Relaxed structures from a DFT study of interstitial He at the Si core of the basal 30° Shockley partial in SiC (P63mc)

They can include metastable forms and reference structures, such as a clean host or a free molecule. Learned potentials proposed many of the starting structures, and made any amorphous part.

The defect in the dipole's cell (C448HeSi448, charge +2), relaxed in r2SCAN:
897
Lattice="19.1785 -20.1684 -0.681 18.2296 20.1684 0.7312 0 0 12.3107" pbc="T T T"
C 20.715 -0.31 0.02
Si 11.87 0.266 0.047
Si 17.146 0.314 0.035
Si 20.816 -2.2 0.139
C 15.399 -0.328 0.09
C 17.272 -17.955 0.183
Si 20.838 -17.331 0.19
C 20.888 -15.441 0.244
C 20.898 -5.352 0.245
Si 19.104 -4.728 0.231
C 19.055 -2.832 0.162
C 24.45 -2.79 0.196
Si 15.492 -2.217 0.195
Si 26.233 -2.166 0.232
C 15.554 -15.431 0.278
Si 19.118 -14.806 0.254
C 19.142 -12.912 0.287
C 24.502 -12.927 0.312
Si 15.589 -12.282 0.32
Si 20.928 -12.289 0.289
C 15.593 -10.401 0.322
C 20.933 -10.397 0.302
Si 17.371 -9.769 0.3
Si 22.714 -9.765 0.323
C 17.362 -7.877 0.285
C 22.706 -7.862 0.318
Si 15.583 -7.258 0.298
Si 20.918 -7.245 0.285
C 15.563 -5.373 0.272
Si 13.782 -4.753 0.311
Si 24.476 -4.702 0.283
C 13.744 -2.861 0.276
Si 10.25 -2.316 0.336
C 13.807 -12.9 0.36
C 10.257 -10.388 0.425
C 26.289 -10.405 0.384
Si 12.038 -9.769 0.373
Si 28.072 -9.774 0.45
C 12.034 -7.89 0.355
Si 10.253 -7.281 0.416
Si 26.284 -7.224 0.393
C 10.25 -5.411 0.42
C 26.281 -5.304 0.362
C 28.067 -7.857 0.476
Si 8.479 -4.782 0.494
Si 29.892 -4.709 0.537
C 8.487 -2.905 0.533
C 31.669 -5.347 0.591
C 29.927 -2.794 0.59
Si 4.999 -2.22 0.647
Si 8.668 0.249 0.59
C 3.219 -2.843 0.661
Si 31.75 -2.195 0.677
C 5.074 -0.326 0.745
C 31.85 -0.293 0.814
Si 3.327 0.314 0.773
Si 35.425 0.324 0.828
Si 30.136 0.386 0.863
C 3.426 2.204 0.869
Si 7.052 2.787 0.935
C 8.849 2.115 0.988
C 30.212 2.256 1.006
Si 33.75 2.853 0.95
C 7.091 4.685 0.994
Si 5.305 5.337 0.961
Si 7.113 7.857 1.039
Si 28.505 2.963 1.132
Si 10.699 5.296 1.121
Si 32.026 5.385 1.061
C 10.691 7.212 1.123
C 28.481 4.807 1.157
Si 26.705 5.43 1.242
C 26.709 7.298 1.232
Si 12.473 7.851 1.205
Si 28.487 7.913 1.17
C 12.465 9.754 1.214
Si 24.926 10.405 1.226
C 24.929 12.283 1.222
Si 12.473 12.919 1.244
C 24.989 2.273 1.322
C 12.499 4.684 1.258
C 23.18 4.761 1.325
Si 16.076 5.352 1.329
Si 21.397 5.382 1.345
C 16.054 7.248 1.283
C 21.384 7.269 1.31
Si 17.827 7.879 1.304
Si 23.151 7.904 1.285
C 17.818 9.768 1.291
C 23.15 9.779 1.265
Si 14.249 10.389 1.26
Si 19.596 10.402 1.291
C 14.252 12.293 1.279
C 19.603 12.295 1.297
Si 17.828 12.916 1.305
Si 23.158 12.912 1.268
C 17.851 14.807 1.335
C 23.174 14.794 1.298
Si 16.082 15.438 1.333
Si 21.411 15.433 1.334
C 14.343 2.191 1.424
C 19.709 2.218 1.433
Si 12.525 2.787 1.354
Si 17.916 2.84 1.431
Si 23.204 2.882 1.378
C 17.867 4.728 1.36
C 16.13 17.335 1.393
Si 17.925 17.964 1.411
C 23.357 -0.295 1.537
Si 19.805 0.324 1.542
Si 25.059 0.396 1.467
C 18.001 19.86 1.488
C 18.063 -0.32 1.579
Si 14.453 0.3 1.602
C 19.932 -17.958 1.714
Si 18.172 -17.325 1.731
C 16.396 -2.844 1.734
C 21.732 -2.82 1.699
Si 18.15 -2.209 1.689
Si 23.495 -2.187 1.695
C 12.665 -0.35 1.695
C 18.217 -15.437 1.787
Si 16.453 -14.799 1.817
Si 21.795 -14.814 1.793
C 16.472 -12.91 1.85
C 21.819 -12.915 1.825
Si 18.255 -12.287 1.831
Si 23.608 -12.296 1.849
C 18.261 -10.399 1.838
Si 20.04 -9.767 1.837
C 14.695 -7.879 1.846
C 20.031 -7.87 1.825
Si 18.248 -7.251 1.817
C 18.227 -5.363 1.782
C 23.581 -5.336 1.821
Si 16.441 -4.737 1.793
Si 21.779 -4.721 1.778
C 27.19 -2.74 1.838
Si 12.829 -2.232 1.808
Si 12.926 -12.269 1.909
C 12.927 -10.396 1.903
C 23.61 -10.397 1.868
Si 14.704 -9.767 1.864
Si 25.394 -9.767 1.913
C 25.387 -7.852 1.921
Si 12.914 -7.262 1.882
Si 23.596 -7.238 1.861
C 12.895 -5.377 1.867
Si 11.114 -4.755 1.943
Si 27.185 -4.683 1.913
C 11.068 -2.83 1.95
Si 9.364 -9.768 1.973
C 9.363 -7.896 1.96
Si 7.589 -7.272 2.02
Si 28.966 -7.233 2.032
C 7.598 -5.398 2.043
C 28.973 -5.317 2.048
Si 5.839 -4.747 2.103
Si 7.666 -2.257 2.115
Si 29.018 -2.177 2.114
Si 32.581 -4.723 2.153
C 5.876 -2.854 2.16
C 32.623 -2.82 2.215
Si 2.349 -2.207 2.211
C 7.827 -0.366 2.193
Si 34.431 -2.201 2.256
C 2.419 -0.312 2.288
C 29.148 -0.251 2.33
Si 0.669 0.321 2.309
Si 6.027 0.288 2.274
C 34.509 -0.303 2.35
Si 32.759 0.338 2.378
C 6.126 2.175 2.442
Si 4.346 2.82 2.425
C 32.844 2.223 2.482
C 4.395 4.714 2.484
Si 27.566 0.573 2.627
Si 9.782 2.727 2.618
Si 31.108 2.879 2.554
C 9.793 4.646 2.624
C 31.125 4.756 2.605
Si 8.002 5.308 2.557
C 8.009 7.221 2.583
C 27.588 2.358 2.688
Si 29.373 5.422 2.687
C 29.375 7.293 2.697
Si 9.794 7.846 2.651
C 9.788 9.755 2.678
Si 11.57 10.389 2.744
Si 25.813 2.946 2.839
C 25.822 4.8 2.802
Si 13.396 5.329 2.799
Si 24.044 5.41 2.849
C 13.377 7.232 2.759
C 24.043 7.287 2.822
Si 15.154 7.867 2.81
Si 20.491 7.89 2.847
Si 25.815 7.912 2.777
C 15.144 9.761 2.805
C 20.486 9.774 2.829
C 25.816 9.78 2.757
Si 16.925 10.396 2.827
Si 22.261 10.407 2.809
C 11.569 12.301 2.769
C 16.931 12.294 2.84
C 22.268 12.293 2.809
Si 15.152 12.915 2.827
Si 20.495 12.918 2.837
C 11.609 2.137 2.897
C 22.358 2.233 2.938
C 15.193 4.715 2.868
C 20.528 4.739 2.897
Si 18.743 5.365 2.892
C 18.722 7.258 2.851
C 15.175 14.811 2.856
C 20.516 14.804 2.867
Si 18.75 15.437 2.883
C 18.794 17.331 2.939
C 26.001 -0.253 3.017
C 17.041 2.207 2.979
Si 15.239 2.825 2.952
Si 20.571 2.853 2.959
C 15.407 -0.333 3.134
C 20.705 -0.311 3.1
Si 17.151 0.312 3.093
Si 22.442 0.34 3.06
C 19.052 -2.833 3.242
Si 20.812 -2.201 3.219
C 17.269 -17.954 3.258
Si 20.84 -17.331 3.265
C 20.889 -15.441 3.321
Si 19.118 -14.806 3.331
C 15.564 -5.374 3.347
C 20.897 -5.353 3.324
Si 19.103 -4.729 3.31
C 13.745 -2.865 3.333
C 24.423 -2.802 3.271
Si 15.492 -2.221 3.26
Si 26.189 -2.184 3.302
Si 11.794 0.256 3.296
C 15.553 -15.431 3.353
C 13.807 -12.9 3.436
C 19.142 -12.912 3.364
C 24.5 -12.924 3.389
Si 15.589 -12.282 3.396
Si 20.928 -12.289 3.366
C 15.593 -10.401 3.397
C 20.932 -10.397 3.379
Si 12.038 -9.769 3.449
Si 17.371 -9.769 3.377
Si 22.714 -9.767 3.401
C 12.034 -7.89 3.432
C 17.363 -7.877 3.361
C 22.706 -7.863 3.397
Si 15.583 -7.258 3.375
Si 20.917 -7.246 3.363
C 26.276 -5.311 3.442
Si 13.783 -4.755 3.384
Si 24.468 -4.711 3.363
C 10.257 -10.387 3.502
C 26.288 -10.405 3.462
Si 28.072 -9.774 3.528
Si 10.253 -7.282 3.484
Si 26.282 -7.226 3.471
C 10.249 -5.414 3.491
C 28.067 -7.857 3.553
Si 8.477 -4.787 3.583
Si 29.887 -4.701 3.619
C 8.475 -2.915 3.644
Si 10.23 -2.314 3.597
C 31.666 -5.342 3.669
C 3.22 -2.842 3.733
C 29.915 -2.777 3.677
Si 5.001 -2.22 3.716
Si 31.741 -2.189 3.758
C 5.083 -0.325 3.788
Si 3.331 0.313 3.829
Si 8.595 0.263 3.839
C 31.829 -0.288 3.896
Si 35.422 0.325 3.901
C 3.428 2.203 3.943
Si 30.101 0.388 4.002
Si 7.037 2.803 4.02
Si 33.747 2.853 4.027
Si 5.301 5.342 4.04
He 27.834 -0.893 4.053
C 8.813 2.139 4.084
C 30.197 2.258 4.092
C 7.083 4.696 4.073
Si 32.025 5.385 4.139
Si 7.112 7.857 4.117
C 10.22 -0.505 4.159
Si 28.479 2.949 4.239
C 28.479 4.804 4.235
Si 10.701 5.296 4.195
C 10.692 7.212 4.199
Si 28.486 7.914 4.247
C 12.505 4.689 4.329
Si 26.705 5.429 4.323
C 26.709 7.299 4.309
Si 12.474 7.851 4.282
C 12.466 9.754 4.292
C 23.15 9.78 4.343
Si 14.249 10.39 4.337
Si 24.926 10.406 4.304
C 24.93 12.284 4.298
Si 12.471 12.922 4.323
Si 23.159 12.913 4.343
C 24.992 2.264 4.403
Si 12.538 2.797 4.426
C 17.866 4.727 4.439
C 23.181 4.758 4.404
Si 16.075 5.35 4.407
Si 21.399 5.38 4.424
C 16.053 7.247 4.361
C 21.384 7.268 4.388
Si 17.827 7.879 4.382
Si 23.151 7.905 4.363
C 17.818 9.768 4.369
Si 19.596 10.402 4.369
C 14.251 12.295 4.356
C 19.603 12.295 4.375
Si 17.828 12.917 4.383
C 17.851 14.807 4.413
C 23.174 14.794 4.371
Si 16.082 15.438 4.41
Si 21.411 15.434 4.409
Si 25.078 0.377 4.541
C 14.36 2.192 4.497
C 19.707 2.217 4.513
Si 17.914 2.838 4.51
Si 23.211 2.876 4.458
C 16.129 17.336 4.467
Si 17.924 17.965 4.487
C 23.354 -0.293 4.608
Si 19.797 0.322 4.623
C 17.998 19.861 4.564
C 18.046 -0.319 4.66
Si 14.539 0.299 4.665
C 19.934 -17.959 4.79
Si 18.173 -17.326 4.807
C 16.385 -2.841 4.813
C 21.73 -2.822 4.778
Si 18.143 -2.208 4.768
Si 23.492 -2.184 4.779
C 12.85 -0.365 4.752
C 18.216 -15.438 4.864
Si 16.452 -14.8 4.894
Si 21.792 -14.811 4.871
C 16.471 -12.909 4.927
C 21.818 -12.913 4.903
Si 18.255 -12.287 4.908
Si 23.607 -12.296 4.927
C 18.26 -10.399 4.915
C 23.61 -10.397 4.947
Si 14.709 -9.772 4.942
Si 20.039 -9.768 4.915
C 14.706 -7.891 4.924
C 20.03 -7.871 4.904
Si 18.246 -7.251 4.895
Si 23.596 -7.239 4.941
C 12.929 -5.416 4.944
C 18.223 -5.362 4.86
C 23.579 -5.34 4.901
Si 16.436 -4.736 4.872
Si 21.779 -4.722 4.857
C 27.182 -2.781 4.928
Si 12.875 -2.259 4.882
Si 12.927 -12.267 4.986
C 12.929 -10.393 4.981
Si 25.393 -9.767 4.992
C 9.366 -7.888 5.039
C 25.387 -7.853 5.001
Si 12.931 -7.282 4.96
Si 11.155 -4.835 5.017
Si 27.18 -4.689 4.999
C 11.169 -3.006 5.019
Si 9.366 -9.765 5.051
Si 7.588 -7.273 5.099
Si 28.968 -7.234 5.11
C 7.59 -5.403 5.123
C 28.974 -5.322 5.128
Si 5.829 -4.753 5.181
Si 32.583 -4.724 5.229
C 5.843 -2.868 5.24
Si 7.603 -2.249 5.197
C 32.63 -2.822 5.288
Si 2.356 -2.207 5.288
Si 29.039 -2.186 5.255
Si 34.435 -2.201 5.33
C 7.615 -0.356 5.293
C 2.437 -0.312 5.363
C 34.517 -0.304 5.421
Si 0.677 0.319 5.384
Si 5.93 0.304 5.365
C 29.189 -0.256 5.531
Si 32.771 0.338 5.454
C 6.102 2.189 5.522
Si 4.335 2.832 5.505
C 32.846 2.225 5.558
Si 31.106 2.879 5.634
C 4.389 4.721 5.562
Si 8.004 5.309 5.634
Si 9.801 2.74 5.686
C 9.798 4.653 5.701
C 31.126 4.758 5.682
C 8.009 7.221 5.661
Si 9.794 7.845 5.729
C 27.593 2.373 5.778
Si 29.375 5.43 5.759
C 13.375 7.23 5.838
C 29.377 7.299 5.772
C 9.788 9.754 5.756
C 25.817 9.783 5.835
Si 11.571 10.388 5.821
C 11.57 12.3 5.847
C 10.246 -0.514 5.898
Si 25.835 2.939 5.909
C 15.192 4.714 5.949
C 25.822 4.801 5.88
Si 13.394 5.326 5.88
Si 24.047 5.409 5.927
C 18.723 7.257 5.928
C 24.043 7.288 5.9
Si 15.154 7.866 5.888
Si 20.492 7.889 5.925
Si 25.816 7.914 5.855
C 15.144 9.76 5.882
C 20.487 9.773 5.907
Si 16.925 10.395 5.905
Si 22.262 10.408 5.887
C 16.931 12.293 5.917
C 22.269 12.295 5.887
Si 15.154 12.915 5.905
Si 20.496 12.918 5.914
C 15.177 14.81 5.933
C 20.518 14.805 5.944
C 11.64 2.155 5.956
C 22.362 2.231 6.018
Si 15.236 2.824 6.033
Si 20.575 2.852 6.037
C 20.53 4.738 5.975
Si 18.744 5.364 5.97
Si 18.751 15.438 5.96
C 18.797 17.333 6.016
C 25.968 -0.29 6.066
Si 22.45 0.338 6.133
C 17.039 2.207 6.062
C 15.4 -0.328 6.246
C 20.71 -0.312 6.178
Si 11.87 0.266 6.203
Si 17.148 0.313 6.192
Si 27.605 0.56 6.158
C 17.271 -17.955 6.335
Si 20.838 -17.331 6.344
C 19.053 -2.833 6.319
Si 20.813 -2.201 6.297
C 15.553 -15.431 6.431
C 20.888 -15.441 6.399
Si 19.117 -14.806 6.409
C 19.141 -12.912 6.442
Si 20.927 -12.289 6.444
C 17.363 -7.877 6.44
Si 20.917 -7.246 6.442
C 15.564 -5.373 6.428
C 20.896 -5.353 6.403
Si 19.103 -4.729 6.388
Si 24.47 -4.707 6.441
C 13.744 -2.861 6.432
C 24.429 -2.804 6.352
Si 15.493 -2.217 6.351
Si 26.205 -2.161 6.371
C 13.806 -12.898 6.514
C 24.502 -12.927 6.467
Si 15.589 -12.282 6.475
C 15.593 -10.4 6.478
C 20.932 -10.397 6.457
C 26.288 -10.405 6.54
Si 12.038 -9.768 6.529
Si 17.371 -9.769 6.456
Si 22.714 -9.766 6.479
C 12.034 -7.89 6.51
C 22.705 -7.863 6.476
Si 15.583 -7.258 6.454
C 26.276 -5.314 6.526
Si 13.782 -4.753 6.467
Si 10.251 -2.316 6.492
C 10.258 -10.388 6.58
Si 28.072 -9.775 6.605
C 28.067 -7.859 6.631
Si 10.254 -7.281 6.571
Si 26.282 -7.226 6.553
C 10.25 -5.411 6.576
Si 8.479 -4.782 6.649
C 31.676 -5.352 6.746
Si 29.901 -4.716 6.699
C 8.487 -2.905 6.689
Si 8.668 0.249 6.745
C 3.219 -2.843 6.816
C 29.954 -2.813 6.766
Si 4.999 -2.22 6.802
Si 31.767 -2.194 6.839
C 5.073 -0.326 6.9
Si 3.326 0.314 6.927
C 31.893 -0.296 6.98
Si 35.425 0.324 6.978
C 3.425 2.203 7.024
Si 30.172 0.356 7.057
C 8.849 2.115 7.143
Si 7.051 2.787 7.091
Si 33.749 2.852 7.103
C 7.091 4.685 7.149
Si 5.305 5.337 7.117
C 30.21 2.251 7.172
Si 32.025 5.386 7.216
Si 7.113 7.856 7.195
Si 28.493 2.986 7.293
C 28.493 4.832 7.314
Si 10.699 5.296 7.276
C 10.691 7.212 7.278
Si 28.488 7.913 7.325
C 12.499 4.684 7.414
Si 26.711 5.432 7.396
C 16.054 7.247 7.439
C 26.709 7.302 7.387
Si 12.474 7.851 7.36
Si 23.152 7.903 7.441
C 12.466 9.754 7.369
C 17.819 9.767 7.446
C 23.15 9.779 7.421
Si 14.25 10.388 7.415
Si 19.596 10.402 7.447
Si 24.926 10.405 7.382
C 14.255 12.291 7.434
C 24.929 12.283 7.377
Si 12.476 12.917 7.4
Si 23.158 12.912 7.423
C 25.005 2.253 7.479
Si 12.525 2.786 7.51
Si 23.222 2.872 7.535
C 17.868 4.727 7.516
C 23.185 4.755 7.482
Si 16.077 5.351 7.484
Si 21.402 5.378 7.501
C 21.385 7.267 7.466
Si 17.828 7.879 7.46
C 19.603 12.295 7.453
Si 17.828 12.916 7.46
C 17.852 14.807 7.49
C 23.174 14.794 7.453
Si 16.083 15.438 7.487
Si 21.41 15.433 7.489
C 16.13 17.336 7.544
Si 25.079 0.358 7.609
C 14.343 2.191 7.58
C 19.711 2.217 7.591
Si 17.917 2.84 7.587
Si 17.925 17.965 7.563
C 18.001 19.86 7.639
C 18.066 -0.32 7.739
C 23.357 -0.297 7.7
Si 19.81 0.323 7.702
Si 18.151 -2.209 7.847
Si 14.454 0.3 7.758
C 19.931 -17.958 7.868
Si 18.172 -17.326 7.885
C 18.216 -15.438 7.942
Si 21.795 -14.815 7.948
C 18.227 -5.363 7.939
Si 16.441 -4.737 7.949
Si 21.78 -4.721 7.936
C 16.397 -2.844 7.89
C 21.732 -2.822 7.858
Si 23.498 -2.188 7.855
C 12.666 -0.35 7.85
Si 16.452 -14.8 7.971
C 16.472 -12.91 8.005
C 21.819 -12.916 7.981
Si 18.255 -12.287 7.986
Si 23.607 -12.296 8.004
C 18.26 -10.4 7.993
C 23.609 -10.398 8.024
Si 14.705 -9.766 8.02
Si 20.04 -9.767 7.993
C 14.695 -7.878 8.001
C 20.031 -7.87 7.982
Si 12.914 -7.262 8.037
Si 18.248 -7.251 7.973
Si 23.596 -7.237 8.02
C 12.895 -5.377 8.022
C 23.581 -5.336 7.981
C 27.211 -2.723 7.983
Si 12.829 -2.232 7.963
Si 12.928 -12.266 8.065
C 12.929 -10.394 8.059
Si 9.365 -9.769 8.128
Si 25.393 -9.767 8.07
C 9.363 -7.896 8.116
C 25.386 -7.854 8.08
Si 11.114 -4.755 8.098
Si 27.192 -4.67 8.064
C 11.068 -2.83 8.105
Si 7.59 -7.272 8.176
Si 28.967 -7.235 8.187
C 7.598 -5.398 8.199
C 28.976 -5.324 8.204
Si 5.839 -4.747 8.258
Si 32.587 -4.728 8.309
C 5.876 -2.855 8.316
Si 7.666 -2.257 8.27
Si 29.057 -2.169 8.292
C 7.827 -0.366 8.348
C 32.639 -2.827 8.373
Si 2.349 -2.207 8.366
Si 34.441 -2.202 8.413
C 2.418 -0.312 8.443
Si 6.026 0.288 8.429
C 34.532 -0.306 8.508
Si 0.668 0.32 8.463
Si 32.788 0.333 8.538
Si 27.653 0.557 8.525
C 29.287 -0.292 8.588
C 6.126 2.175 8.597
C 32.855 2.223 8.638
Si 4.346 2.82 8.581
C 4.395 4.713 8.639
Si 31.114 2.878 8.704
Si 8.002 5.308 8.713
C 8.009 7.221 8.739
Si 9.782 2.727 8.774
C 9.793 4.646 8.779
C 31.13 4.758 8.761
Si 29.379 5.432 8.841
Si 9.794 7.846 8.807
C 9.788 9.754 8.834
C 27.629 2.377 8.86
C 13.377 7.232 8.915
C 29.378 7.3 8.856
Si 25.817 7.912 8.932
C 25.816 9.78 8.913
Si 11.571 10.388 8.899
C 11.571 12.299 8.924
Si 25.856 2.934 8.979
C 15.193 4.715 9.024
C 25.831 4.796 8.955
Si 13.396 5.329 8.954
Si 18.744 5.364 9.047
Si 24.052 5.406 9.002
C 18.723 7.257 9.006
C 24.045 7.285 8.977
Si 15.155 7.866 8.965
Si 20.492 7.889 9.002
C 15.145 9.76 8.96
C 20.486 9.773 8.984
Si 16.926 10.395 8.983
Si 22.261 10.407 8.964
C 16.933 12.292 8.995
C 22.268 12.293 8.965
Si 15.155 12.913 8.982
Si 20.495 12.918 8.992
C 15.18 14.808 9.012
C 20.516 14.804 9.022
Si 18.75 15.437 9.038
C 11.609 2.137 9.052
C 17.041 2.207 9.134
C 22.364 2.231 9.095
Si 15.239 2.826 9.107
Si 20.575 2.852 9.114
C 20.53 4.738 9.052
C 18.793 17.332 9.094
C 26.077 -0.245 9.188
Si 17.151 0.313 9.249
Si 22.458 0.341 9.216
C 15.407 -0.333 9.29
C 20.717 -0.31 9.264
C 17.273 -17.955 9.416
Si 20.839 -17.332 9.42
C 19.055 -2.831 9.4
C 24.454 -2.788 9.425
Si 15.492 -2.22 9.416
Si 20.817 -2.2 9.377
Si 26.238 -2.135 9.448
C 15.555 -15.431 9.51
C 20.889 -15.442 9.477
Si 19.117 -14.807 9.486
C 19.141 -12.912 9.519
C 24.5 -12.924 9.545
Si 20.928 -12.289 9.521
C 20.932 -10.397 9.535
Si 17.371 -9.769 9.533
C 17.363 -7.877 9.516
Si 15.583 -7.258 9.531
Si 20.917 -7.245 9.52
C 15.564 -5.374 9.502
C 20.897 -5.352 9.482
Si 13.783 -4.755 9.539
Si 19.104 -4.728 9.467
Si 24.479 -4.697 9.515
C 13.745 -2.865 9.488
Si 11.793 0.256 9.451
C 13.808 -12.898 9.592
Si 15.59 -12.282 9.552
C 15.594 -10.4 9.552
C 26.289 -10.406 9.618
Si 12.038 -9.769 9.605
Si 22.714 -9.766 9.557
C 12.034 -7.89 9.588
C 22.706 -7.862 9.554
Si 10.253 -7.282 9.639
Si 26.285 -7.222 9.626
C 10.249 -5.414 9.646
C 26.283 -5.302 9.595
C 10.258 -10.387 9.659
Si 28.071 -9.775 9.683
C 28.067 -7.858 9.708
Si 8.477 -4.787 9.738
C 31.674 -5.352 9.824
Si 29.899 -4.714 9.772
C 8.475 -2.915 9.799
C 29.943 -2.811 9.833
Si 10.23 -2.314 9.752
C 3.219 -2.842 9.888
Si 5 -2.22 9.871
Si 31.761 -2.194 9.915
C 5.082 -0.325 9.944
Si 3.33 0.313 9.985
Si 8.595 0.263 9.994
C 31.884 -0.295 10.065
Si 35.43 0.323 10.062
Si 30.16 0.363 10.101
C 3.428 2.203 10.099
C 8.813 2.139 10.239
C 30.224 2.246 10.248
Si 7.037 2.803 10.176
Si 33.752 2.853 10.182
C 7.083 4.695 10.228
Si 5.301 5.342 10.195
C 10.22 -0.505 10.314
Si 32.028 5.387 10.293
Si 7.112 7.856 10.272
Si 28.512 2.956 10.356
C 28.491 4.81 10.398
Si 10.701 5.296 10.351
C 10.692 7.212 10.354
Si 12.474 7.851 10.438
Si 28.488 7.914 10.404
C 12.466 9.753 10.447
C 12.505 4.689 10.485
Si 26.713 5.426 10.472
C 16.053 7.247 10.517
C 21.385 7.268 10.544
C 26.711 7.297 10.465
Si 17.827 7.878 10.537
Si 23.153 7.903 10.517
C 17.818 9.767 10.524
C 23.151 9.779 10.498
Si 14.25 10.388 10.493
Si 19.596 10.402 10.524
Si 24.926 10.406 10.459
C 14.254 12.291 10.511
C 19.604 12.294 10.531
C 24.93 12.284 10.454
Si 12.475 12.917 10.477
Si 17.829 12.916 10.539
Si 23.159 12.913 10.499
C 23.174 14.794 10.526
C 25.006 2.273 10.552
Si 12.538 2.797 10.581
Si 23.216 2.878 10.609
C 17.866 4.727 10.594
C 23.185 4.758 10.558
Si 16.075 5.35 10.562
Si 21.401 5.38 10.578
C 17.853 14.806 10.569
Si 16.084 15.437 10.566
Si 21.411 15.434 10.564
C 16.133 17.334 10.626
Si 17.926 17.964 10.644
Si 25.114 0.4 10.665
C 14.36 2.193 10.652
C 19.707 2.217 10.667
Si 17.913 2.838 10.664
C 18.004 19.86 10.724
C 18.047 -0.318 10.816
C 23.395 -0.29 10.78
Si 14.538 0.299 10.82
Si 19.798 0.323 10.779
C 19.935 -17.959 10.947
C 21.744 -2.817 10.934
Si 18.143 -2.208 10.923
Si 23.514 -2.184 10.929
C 12.85 -0.365 10.907
Si 18.174 -17.327 10.964
C 18.217 -15.438 11.02
Si 16.453 -14.799 11.05
Si 21.792 -14.811 11.027
C 18.223 -5.362 11.016
Si 16.436 -4.735 11.027
Si 21.784 -4.718 11.012
C 16.386 -2.84 10.968
Si 12.875 -2.259 11.037
C 16.472 -12.909 11.083
C 21.818 -12.913 11.059
Si 12.928 -12.267 11.143
Si 18.255 -12.287 11.064
Si 23.607 -12.296 11.082
C 12.929 -10.394 11.137
C 18.26 -10.399 11.071
C 23.61 -10.397 11.102
Si 14.709 -9.773 11.097
Si 20.039 -9.767 11.071
Si 25.394 -9.766 11.147
C 14.706 -7.891 11.079
C 20.03 -7.87 11.059
Si 12.931 -7.282 11.115
Si 18.246 -7.251 11.05
Si 23.598 -7.235 11.095
C 12.929 -5.416 11.099
C 23.586 -5.332 11.055
Si 27.189 -4.675 11.141
C 27.201 -2.732 11.064
Si 9.366 -9.765 11.207
C 9.365 -7.888 11.194
C 25.388 -7.85 11.154
Si 11.154 -4.835 11.172
C 11.169 -3.006 11.175
Si 7.588 -7.273 11.255
Si 28.966 -7.235 11.264
C 7.59 -5.403 11.279
C 28.974 -5.323 11.28
Si 5.829 -4.753 11.336
Si 29.03 -2.183 11.347
Si 32.585 -4.727 11.385
C 5.843 -2.868 11.395
Si 2.357 -2.207 11.444
Si 7.603 -2.249 11.352
C 7.615 -0.356 11.449
C 32.633 -2.826 11.45
Si 34.438 -2.202 11.491
C 2.438 -0.312 11.52
Si 0.678 0.319 11.542
Si 5.929 0.304 11.52
C 29.184 -0.274 11.585
C 34.525 -0.306 11.588
Si 32.783 0.336 11.61
C 6.101 2.189 11.677
C 32.855 2.223 11.717
Si 4.335 2.832 11.661
C 4.389 4.721 11.717
Si 9.801 2.74 11.841
Si 31.12 2.882 11.776
C 31.131 4.759 11.838
Si 8.004 5.308 11.789
C 8.009 7.221 11.817
Si 27.622 0.546 11.891
C 27.603 2.342 11.922
C 9.798 4.653 11.856
Si 29.379 5.428 11.915
C 29.377 7.296 11.933
Si 9.794 7.845 11.885
C 9.788 9.754 11.911
C 25.829 4.796 12.034
Si 13.394 5.326 12.036
C 13.375 7.23 11.994
Si 15.154 7.866 12.043
Si 25.817 7.912 12.009
C 15.144 9.76 12.038
C 25.817 9.782 11.99
Si 11.571 10.388 11.977
Si 22.262 10.408 12.041
C 11.57 12.3 12.002
C 22.269 12.294 12.042
C 10.245 -0.514 12.053
C 11.64 2.155 12.111
Si 25.827 2.941 12.065
C 15.191 4.714 12.104
C 20.529 4.739 12.129
Si 18.743 5.365 12.124
Si 24.048 5.408 12.08
C 18.722 7.258 12.083
C 24.045 7.286 12.055
Si 20.492 7.89 12.079
C 20.487 9.774 12.062
Si 16.926 10.395 12.06
C 16.932 12.292 12.073
Si 15.154 12.914 12.06
Si 20.496 12.918 12.07
C 15.178 14.808 12.09
C 20.518 14.804 12.1
Si 18.752 15.438 12.117
C 17.038 2.208 12.216
C 22.361 2.233 12.168
Si 15.235 2.824 12.188
Si 20.572 2.853 12.19
C 18.798 17.333 12.173
C 26.064 -0.258 12.311
Si 22.454 0.343 12.287
